DFT results

crystal	symmetry	system	theory	theoretical bandgap energy [eV]
Co$_4$RuNiAl$_2$	Cmmm, No. 65	-	PBEsol+DMFT	0.00
Cs2NaZnF6	Fm-3m	+1% biaxial strain in the (111) plane, other dimensions held	PBEsol	0.00